tetragonal RuPtNiAl₃ in #99, V_Pt⁰ center, 24-atom cell | SOGGA | density of states within about 0.4 eV of the Fermi energy: 0.388 states/eV per atom
BaPbSn2O6 in Pmm2, neutral Ba-on-Pb antisite, 40-atom cell, from the pure elements | HSE06 (remark: doubtful: it includes the strain energy of another functional's geometry) | E_f: -4.48 eV
orthorhombic FePd₂Mn₃Ni₉ in #44 | PET-OMat-S (machine-learned potential) | arithmetic mean of the Voigt and Reuss shear moduli: 68.09 GPa | isotropic Young's modulus in the Voigt–Reuss–Hill (VRH) scheme: 178.7 GPa | maximum phonon frequency at Γ (simulation cell): 284.8 cm⁻¹ | energy of mixing ΔE_mix (reference states: FeMnNi₃ and PdMnNi₃, both in space group Imm2): -8.481 meV atom⁻¹ | Poisson's ratio (Hill): 0.312 | v_L (polycrystal): 5.298 km/s
cubic HoTl₃ in #221 | PBEsol+U | total magnetic moment per atom: 1.03 Bohr magnetons per atom
rhombohedral Na₄AgI₅ in #166, V_I⁰ center (site 1 of 3), 30-atom cell | r2SCAN+rVV10 | calculated largest energy gap near the Fermi level: 2.131 eV | calculated occupied-unoccupied gap: 0.209 eV
tetragonal MgMnAu₂ in #123, (110) facet, 11.3 Å film | LDA | WF: 4.53 eV
NbPt₃, (100)-oriented film, about 9 Å thick, with Ni for the outermost Pt | PBEsol | density of states within about 0.2 eV of the Fermi energy: 0.711 states/eV per atom
Li2ZnSiSe2Te2 in C2 | PET-MAD-S 1.6+D3(BJ) (machine-learned potential) | arithmetic mean of the Voigt and Reuss shear moduli: 17.70 GPa | isotropic Young's modulus in the Voigt–Reuss–Hill (VRH) scheme: 45.83 GPa | Poisson's ratio (Hill): 0.295 | v_L (polycrystal): 3.732 km/s | polycrystalline shear wave velocity: 2.014 km/s | elastic Debye temperature θ_D: 229.6 K
chalcopyrite CdGeP2 in I-42d | HSE06 | calculated energy gap: 1.72 eV [experimental value: band gap = 1.8 eV (chalcopyrite, 298 K)]
Zr2ZnIn in P4/mmm, (110) surface, 4.3 Å film | r2SCAN | density of states within about 0.2 eV of the Fermi energy: 1.625 states/eV per atom
CeRuAsO in P4/nmm, (100) surface, 4.1 Å film | MACE-MPA-0 (machine-learned potential) | specific surface energy: 1.12 J/m^2
trigonal W₃MoS₆Te₂ in #156, V_S⁰ center (site 2 of 6), 36-atom cell, from the pure elements | rVV10 | E_f: 3.56 eV